DFT results

Calculations on the reactant complex of the gas-phase ligand exchange RuCl2(CO)3 + Si2H6 → RuHCl(CO)3 + SiH3SiH2Cl (singlet) with ωB97X-D3(BJ) yield a S − S(separated reactants) at 298 K and 1 bar of -169.1 J/(mol K), an additional inter-reactant Ru–Si bond distance of 2.84 Å, a Mayer bond index of the additional Ru–Si bond joining the two reactants of 0.25 and a Hirshfeld fragment charge (first reactant) of 0.00 e.
With ωB97X-D3(BJ), we obtain for the reactant complex of the gas-phase reaction NH3 + Si(OH)3(Si(OH)3) → SiH(OH)3 + Si(OH)3(NH2) (singlet; second reactant: a molecular model of an oxygen vacancy, which is an Si-Si bond; surface modeled: silica) a S − S(separated reactants) at 298 K and 1 bar of -130.8 J/(mol K) and a Hirshfeld fragment charge (first reactant) of 0.12 e.
With ωB97X-D3(BJ), we obtain for the product complex for the gas-phase abstraction reaction TaBr5 + CH3 → TaBr4 + CH3Br (S = 1/2) a S − S(separated reactants) at 298 K and 1 bar of -123.9 J/(mol K), a Hirshfeld fragment charge (first reactant) of -0.12 e and a Nα − Nβ on the first reactant fragment of 0.99.
Calculations on the reactant complex of the gas-phase oxidative addition MoI4 + NH3 → MoH(NH2)I4 (triplet) with ωB97X-D3(BJ) yield a S − S(separated reactants) at 298 K and 1 bar of -141.5 J/(mol K), a Hirshfeld fragment charge (first reactant) of -0.21 e and a Nα − Nβ on the first reactant fragment of 1.97.
Calculations on an intermediate in the oxidative addition reaction Ru(CH2CHCHCH2)(CO)2 + H2 → RuH2(CH2CHCHCH2)(CO)2 in the gas phase (singlet state, old and new bonds both present) with ωB97X-D3(BJ) yield a S − S(separated reactants) at 298 K and 1 bar of -123.6 J/(mol K) and a Hirshfeld fragment charge (first reactant) of -0.02 e.
Calculations on the reactant complex for gas-phase oxidative addition of SiH2Cl2 to Ru(C6H6) to give RuH(SiHCl2)(C6H6) (triplet multiplicity) with ωB97X-D3(BJ) (ωB97X-V for some structures) yield a S − S(separated reactants) at 298 K and 1 bar of -124.6 J/(mol K).
With ωB97X-D3(BJ), we obtain for the reactant complex (RC) for the insertion reaction ScCl3 + SiF2 → Sc(SiClF2)Cl2 in the gas phase (total electron spin 0) a S − S(separated reactants) at 298 K and 1 bar of -153.0 J/(mol K), an additional inter-reactant Sc–F bond distance of 2.05 Å, a Mayer bond index of the additional Sc–F bond joining the two reactants of 0.36 and a Hirshfeld fragment charge (first reactant) of -0.02 e.
With ωB97X-D3(BJ), we obtain for the reactant complex of the gas-phase abstraction Ir(MeCp)(chd) + H → Ir(cyclo[CH2CHCHCHCHCH])(MeCp) + H2 (doublet; chd: 1,3-cyclohexadiene) a S − S(separated reactants) at 298 K and 1 bar of -89.1 J/(mol K), an additional inter-reactant Ir–H bond distance of 1.59 Å, a Mayer bond index of the additional Ir–H bond joining the two reactants of 0.92, a Hirshfeld fragment charge (first reactant) of 0.07 e and a Nα − Nβ on the first reactant fragment of 0.98.
Calculations on the reactant complex of the gas-phase reaction Al(CH3)3 + Si(NH2)(OSiH3)3 → Al(CH3)2(NH2) + Si(CH3)(OSiH3)3 (singlet; second reactant: a molecular model of an amino group on oxide; surface modeled: silicon oxynitride) with ωB97X-D3(BJ) yield a S − S(separated reactants) at 298 K and 1 bar of -197.4 J/(mol K) and a Hirshfeld fragment charge (first reactant) of -0.26 e.
Calculations on the product complex of the gas-phase reaction Si(OCH3)3(CH2CH2CH3) + Si(OH)(OSiH3)3 → Si(OCH3)2(CH2CH2CH3)(OSi(OSiH3)3) + CH3OH (singlet; second reactant: a molecular model of a lone silanol; surface modeled: silica) with ωB97X-D3(BJ) yield a S − S(separated reactants) at 298 K and 1 bar of -216.8 J/(mol K) and a Hirshfeld fragment charge (first reactant) of 0.18 e.
Calculations on the product complex of the gas-phase ligand exchange Rh(cod)Cp + AlH3 → RhH(cod) + AlH2Cp (singlet; cod: 1,5-cyclooctadiene) with ωB97X-D3(BJ) yield a S − S(separated reactants) at 298 K and 1 bar of -144.0 J/(mol K), an additional inter-reactant Rh–Al bond distance of 2.43 Å, a Mayer bond index of the additional Rh–Al bond joining the two reactants of 0.54, an additional inter-reactant Rh–H bond distance of 1.68 Å, a Mayer bond index of the additional Rh–H bond joining the two reactants of 0.46 and a Hirshfeld fragment charge (first reactant) of 0.05 e.
With ωB97X-D3(BJ) (ωB97X-V for some structures), we obtain for the reactant complex of the gas-phase oxidative addition Ru(PhEt) + NH3 → RuH(PhEt)(NH2) (triplet; PhEt: ethylbenzene) a S − S(separated reactants) at 298 K and 1 bar of -131.8 J/(mol K).
Calculations on the product complex of the gas-phase protolysis Ru(EtCp)2 + CH3OH → Ru(CH3O)(EtCp) + EtCpH (singlet; EtCpH: 1-ethylcyclopentadiene) with ωB97X-D3(BJ) yield a S − S(separated reactants) at 298 K and 1 bar of -181.0 J/(mol K) and a Hirshfeld fragment charge (first reactant) of 0.27 e.
Calculations on a reaction intermediate of Al(CH3)2Cl + BH3 → AlH(CH3)Cl + BH2CH3 (ligand exchange, gas phase) (singlet state, old and new bonds both present) with ωB97X-D3(BJ) yield a S − S(separated reactants) at 298 K and 1 bar of -159.7 J/(mol K), an additional inter-reactant Al–B bond distance of 2.13 Å, a Mayer bond index of the additional Al–B bond joining the two reactants of 0.36 and a Hirshfeld fragment charge (first reactant) of 0.20 e.
Calculations on the pre-reactive complex for gas-phase ligand exchange between ZrCl4 and SiH3N(CH3)2 to give Zr(N(CH3)2)Cl3 and SiH3Cl (total electron spin 0) with ωB97X-D3(BJ) yield a S − S(separated reactants) at 298 K and 1 bar of -179.0 J/(mol K) and a Hirshfeld fragment charge (first reactant) of -0.18 e.
With ωB97X-D3(BJ), we obtain for the product complex of the gas-phase ligand exchange Cu(dmap)2 + SiH2Cl2 → Cu(dmap)Cl + SiH2ClOCH(CH2N(CH3)2)(CH3) (doublet; dmap: 1-dimethylamino-2-propoxide) a S − S(separated reactants) at 298 K and 1 bar of -183.2 J/(mol K), a Hirshfeld fragment charge (first reactant) of 0.31 e and a Nα − Nβ on the first reactant fragment of 0.94.
Calculations on an intermediate of the gas-phase ligand exchange NbCl5 + Al(N(CH3)2)3 → Nb(N(CH3)2)Cl4 + Al(N(CH3)2)2Cl (singlet state, old and new bonds both present) with ωB97X-D3(BJ) yield a S − S(separated reactants) at 298 K and 1 bar of -195.1 J/(mol K) and a Hirshfeld fragment charge (first reactant) of 0.08 e.
Calculations on the reactant complex of the gas-phase insertion SiH(N(CH3)2)3 + SiH2 → CH3N(CH3)Si(N(CH3)2)(SiH3)N(CH3)CH3 (total electron spin 0) with ωB97X-D3(BJ) yield a S − S(separated reactants) at 298 K and 1 bar of -179.8 J/(mol K), an additional inter-reactant N–Si bond distance of 2.01 Å, a Mayer bond index of the additional N–Si bond joining the two reactants of 0.58 and a Hirshfeld fragment charge (first reactant) of 0.30 e.
Calculations on the reactant complex of the gas-phase abstraction Ir(MeCp)(chd) + OH → Ir(cyclo[C(CH2)CHCHCHCH])(chd) + H2O (doublet; chd: 1,3-cyclohexadiene) with ωB97X-D3(BJ) yield a S − S(separated reactants) at 298 K and 1 bar of -135.5 J/(mol K), an additional inter-reactant Ir–O bond distance of 2.06 Å, a Mayer bond index of the additional Ir–O bond joining the two reactants of 0.76, a Hirshfeld fragment charge (first reactant) of 0.27 e and a Nα − Nβ on the first reactant fragment of 0.90.
Calculations on the reactant complex of the gas-phase oxidative addition Rh(MeCp) + NH3 → RhH(MeCp)(NH2) (triplet) with ωB97X-D3(BJ) yield a S − S(separated reactants) at 298 K and 1 bar of -127.1 J/(mol K), a Hirshfeld fragment charge (first reactant) of -0.20 e and a Nα − Nβ on the first reactant fragment of 1.94.
With ωB97X-D3(BJ), we obtain for the reactant complex of the gas-phase insertion MoO2F2 + SiCl2 → MoO2(SiCl2F)F (singlet) a S − S(separated reactants) at 298 K and 1 bar of -167.0 J/(mol K), an additional inter-reactant Mo–Cl bond distance of 2.67 Å, a Mayer bond index of the additional Mo–Cl bond joining the two reactants of 0.47, an additional inter-reactant O–Si bond distance of 1.91 Å, a Mayer bond index of the additional O–Si bond joining the two reactants of 0.59 and a Hirshfeld fragment charge (first reactant) of 0.10 e.
With ωB97X-D3(BJ), we obtain for the pre-reactive complex for gas-phase ligand exchange between MoF6 and SiH3N(CH3)2 to give Mo(N(CH3)2)F5 and SiH3F (total electron spin 0) a S − S(separated reactants) at 298 K and 1 bar of -194.0 J/(mol K) and a Hirshfeld fragment charge (first reactant) of -0.17 e.
With ωB97X-D3(BJ), we obtain for the pre-reaction adduct for gas-phase formation of Si(CH3)3(OSiH2OSiH2OH) and CH3OH from Si(CH3)3(OCH3) and HOSiH2OSiH2OH (singlet; path: proton relay through the neighboring OH; second reactant: a molecular model of a pair of neighbouring silanols; surface modeled: silica) a S − S(separated reactants) at 298 K and 1 bar of -185.7 J/(mol K) and a Hirshfeld fragment charge (first reactant) of 0.18 e.
Calculations on the pre-reaction complex of the gas-phase ligand exchange Rh(CH2CHCH2)3 + Al(C2H5)3 → Rh(CH2CHCH2)2(C2H5) + Al(CH2CHCH2)(C2H5)2 (total electron spin 0) with ωB97X-D3(BJ) yield a S − S(separated reactants) at 298 K and 1 bar of -209.6 J/(mol K) and a Hirshfeld fragment charge (first reactant) of 0.31 e.
Calculations on the post-reactive complex for SnCl4 + Al(C2H5)3 → Sn(C2H5)Cl3 + Al(C2H5)2Cl (ligand exchange, gas phase) (total electron spin 0) with ωB97X-D3(BJ) yield a S − S(separated reactants) at 298 K and 1 bar of -170.3 J/(mol K), an additional inter-reactant Cl–Al bond distance of 2.40 Å, a Mayer bond index of the additional Cl–Al bond joining the two reactants of 0.47 and a Hirshfeld fragment charge (first reactant) of -0.07 e.
Calculations on the reactant complex of the gas-phase oxidative addition Ir(acac) + NH3 → IrH(acac)(NH2) (singlet; acac: acetylacetonate) with ωB97X-D3(BJ) yield a S − S(separated reactants) at 298 K and 1 bar of -144.8 J/(mol K) and a Hirshfeld fragment charge (first reactant) of -0.25 e.
Calculations on the pre-reaction adduct for gas-phase formation of Al(CH3)2(OH) and Si(CH3)(OSiH3)3 from Al(CH3)3 and Si(OH)(OSiH3)3 (singlet; second reactant: a molecular model of a lone silanol; surface modeled: silica) with ωB97X-D3(BJ) yield a S − S(separated reactants) at 298 K and 1 bar of -196.2 J/(mol K) and a Hirshfeld fragment charge (first reactant) of -0.24 e.
Calculations on the reactant complex of the gas-phase reaction Al(CH3CH(CH3)O)(CH3)2 + B(OH)(OSiH3)2 → Al(OB(OSiH3)2)(CH3)2 + CH3CH(CH3)OH (singlet; second reactant: a molecular model of boron's hydroxyl; surface modeled: silica) with ωB97X-D3(BJ) yield a S − S(separated reactants) at 298 K and 1 bar of -219.4 J/(mol K), an additional inter-reactant O–B bond distance of 1.53 Å, a Mayer bond index of the additional O–B bond joining the two reactants of 0.72 and a Hirshfeld fragment charge (first reactant) of 0.16 e.
Calculations on the pre-reaction complex of the gas-phase protolysis GaF3 + HCl → GaClF2 + HF (total electron spin 0) with ωB97X-D3(BJ) yield a S − S(separated reactants) at 298 K and 1 bar of -109.6 J/(mol K) and a Hirshfeld fragment charge (first reactant) of -0.27 e.
Calculations on the reactant complex for WCl5 + B(OH)(OSiH3)2 → W(OB(OSiH3)2)Cl4 + HCl in the gas phase (doublet; second reactant: a molecular model of boron's hydroxyl; surface modeled: silica) with ωB97X-D3(BJ) yield a S − S(separated reactants) at 298 K and 1 bar of -170.2 J/(mol K), a Hirshfeld fragment charge (first reactant) of -0.15 e and a Nα − Nβ on the first reactant fragment of 0.98.
Calculations on the reactant complex of the gas-phase protolysis IrCl(CO)3 + N2H4 → Ir(NH2NH)(CO)3 + HCl (singlet) with ωB97X-D3(BJ) yield a S − S(separated reactants) at 298 K and 1 bar of -155.8 J/(mol K) and a Hirshfeld fragment charge (first reactant) of -0.17 e.
With ωB97X-D3(BJ), we obtain for the product complex of the gas-phase reaction Mo(N(CH3)2)4 + SiH3NHSiH3 → Mo(N(SiH3)2)(N(CH3)2)3 + HN(CH3)2 (singlet; second reactant: a molecular model of an imide bridge; surface modeled: silicon nitride) a S − S(separated reactants) at 298 K and 1 bar of -201.9 J/(mol K), an additional inter-reactant Mo–Si bond distance of 3.19 Å, a Mayer bond index of the additional Mo–Si bond joining the two reactants of 0.12 and a Hirshfeld fragment charge (first reactant) of 0.24 e.